Simulation summary

low cristobalite (SiO₂), (001) face, 5.3 Å film | DFT-PBEsol | average nearest-neighbor distance: 1.572 angstrom | film thickness (nucleus to nucleus): 3.524 angstrom | shortest interatomic distance: 1.528 angstrom
Ca₂PdCd, slab model of the (010) surface, about 8 Å thick (on the ordered crystal's own axes), with Ba for the outermost Ca | DFT-PBE | average nearest-neighbor distance: 2.899 angstrom | thickness t measured between outermost atomic centres: 7.434 angstrom | distance from a substituted site to the nearest host atom in the film: 2.964 angstrom
hcp Pb(0001) slab, 11.7 Å film | DFT-PBEsol | average nearest-neighbor distance: 3.399 angstrom | film thickness (nucleus to nucleus): 8.540 angstrom | shortest interatomic distance: 3.399 angstrom
ZrPtSi(001) slab (#62), 7.6 Å film | DFT-PBE | average nearest-neighbor distance: 2.574 angstrom | film thickness (nucleus to nucleus): 6.189 angstrom | shortest interatomic distance: 2.451 angstrom
corundum-type In₂S₃(0001) slab, 8.9 Å film | DFT-PBE | average nearest-neighbor distance: 2.606 angstrom | film thickness (nucleus to nucleus): 6.088 angstrom | shortest interatomic distance: 2.541 angstrom
Fe2SeS, sheet | DFT-PBEsol | average nearest-neighbor distance: 2.175 angstrom | thickness t measured between outermost atomic centres: 2.786 angstrom | unit-cell parameter a: 5.065 angstrom | unit-cell edge length b: 5.069 angstrom | mean interatomic distance between sulfur and its 4 nearest neighbouring atoms: 2.140 angstrom | mean interatomic distance between selenium and its 4 nearest neighbouring atoms: 2.281 angstrom
NaCl-type HfC(001) slab, 7.0 Å film | DFT-PBE | average nearest-neighbor distance: 2.276 angstrom | film thickness (nucleus to nucleus): 4.627 angstrom | shortest interatomic distance: 2.237 angstrom
TiCuAl2 (P4/mmm), (110) surface, 8.1 Å film | DFT-PBEsol | average nearest-neighbor distance: 2.584 angstrom | film thickness (nucleus to nucleus): 6.111 angstrom | shortest interatomic distance: 2.516 angstrom
wurtzite CdSe(112̄0) slab (#186), 6.5 Å film | DFT-PBEsol | average nearest-neighbor distance: 2.581 angstrom | film thickness (nucleus to nucleus): 4.616 angstrom | shortest interatomic distance: 2.557 angstrom
rocksalt PbSe(110) slab, 8.8 Å film | DFT-PBE | average nearest-neighbor distance: 2.876 angstrom | film thickness (nucleus to nucleus): 6.490 angstrom | shortest interatomic distance: 2.870 angstrom
La₃Sn(111) slab (#221), 11.7 Å film | DFT-PBE | average nearest-neighbor distance: 3.426 angstrom | film thickness (nucleus to nucleus): 8.720 angstrom | shortest interatomic distance: 3.354 angstrom
Fe4Co (R-3m), (10-11) surface, 8.3 Å film | DFT-PBEsol (remark: doubtful) | average nearest-neighbor distance: 2.322 angstrom | film thickness (nucleus to nucleus): 7.575 angstrom | shortest interatomic distance: 2.283 angstrom
Pb₆S₅Se(101̄0) slab (#164), 10.9 Å film | DFT-PBEsol | average nearest-neighbor distance: 2.756 angstrom | film thickness (nucleus to nucleus): 9.483 angstrom | shortest interatomic distance: 2.649 angstrom
W₃SeS₅, atomically thin sheet | DFT-PBEsol | average nearest-neighbor distance: 2.412 angstrom | thickness t measured between outermost atomic centres: 3.297 angstrom | unit-cell parameter a: 5.483 angstrom | mean interatomic distance between selenium and its 3 nearest neighbouring atoms: 2.527 angstrom | mean interatomic distance between sulfur and its 3 nearest neighbouring atoms: 2.399 angstrom
rocksalt LaSb(001) slab (#225), 16.1 Å film | DFT-PBEsol | average nearest-neighbor distance: 3.191 angstrom | film thickness (nucleus to nucleus): 12.97 angstrom | shortest interatomic distance: 3.139 angstrom
ZrTiGe₂Si₂(110) slab (#22), 11.0 Å film | DFT-PBE | average nearest-neighbor distance: 2.611 angstrom | film thickness (nucleus to nucleus): 10.44 angstrom | shortest interatomic distance: 2.569 angstrom
TiIrSi₂(010) slab (#26), 9.3 Å film | DFT-PBEsol | average nearest-neighbor distance: 2.390 angstrom | film thickness (nucleus to nucleus): 8.771 angstrom | shortest interatomic distance: 2.303 angstrom
CrSi₂(0001) slab (#181), 10.6 Å film | DFT-PBE (remark: doubtful) | average nearest-neighbor distance: 2.407 angstrom | film thickness (nucleus to nucleus): 8.584 angstrom | shortest interatomic distance: 2.339 angstrom
IrCoGeSi(100) slab (#4), 9.2 Å film | DFT-r2SCAN | average nearest-neighbor distance: 2.306 angstrom | film thickness (nucleus to nucleus): 8.382 angstrom | shortest interatomic distance: 2.233 angstrom
Be(112̄0) slab (#194), 13.6 Å film | DFT-PBE | average nearest-neighbor distance: 2.183 angstrom | film thickness (nucleus to nucleus): 12.27 angstrom | shortest interatomic distance: 2.157 angstrom
HfPtS₄, atomically thin sheet | DFT-PBEsol | average nearest-neighbor distance: 2.434 angstrom | thickness t measured between outermost atomic centres: 3.147 angstrom | unit-cell parameter a: 3.570 angstrom | unit-cell edge length b: 11.87 angstrom | mean interatomic distance between sulfur and its 3 nearest neighbouring atoms: 2.461 angstrom
MnFeCo₂(010) slab (#44), 4.0 Å film | DFT-PBEsol | average nearest-neighbor distance: 2.336 angstrom | film thickness (nucleus to nucleus): 2.409 angstrom | shortest interatomic distance: 2.297 angstrom
ScGaN₂(112̄0) slab (#156), 8.4 Å film | DFT-r2SCAN | average nearest-neighbor distance: 1.949 angstrom | film thickness (nucleus to nucleus): 6.965 angstrom | shortest interatomic distance: 1.858 angstrom
Cu₃Bi₂ (#164), atomically thin sheet, 1 layer | PBE+D3(BJ) | average nearest-neighbor distance: 2.544 angstrom | thickness t measured between outermost atomic centres: 4.350 angstrom | unit-cell parameter a: 3.998 angstrom